Computed values

With PBEsol+DMFT, we obtain for Al substituting for Fe (next to 8 Fe) in Fe3Ge (Fm-3m) (1 in 24) a highest long-lived on-site d-electron moment in the paramagnetic (PM) phase of 2.422 μ_B and an instantaneous d-shell moment (maximum over sites) of 2.659 μ_B.
With r2SCAN, we obtain for Si substituting for P in a sheet of RhPCl2 (1 in 9) a substitution energy E_sub of 1.06 eV.
With HSE06, we obtain for a (0 0 1)-oriented surface of K₂IrCl₂Br₄ (C2/m, monoclinic) (17.5 Å thin film) a magnetization M of 0.11 μB/atom.
With PBEsol+DMFT, we obtain for LaYCoIn (Cmc21) a highest long-lived on-site d-electron moment in the paramagnetic (PM) phase of 0.091 μ_B, an instantaneous d-shell moment (maximum over sites) of 1.395 μ_B and a mass enhancement m*/m of 1.092.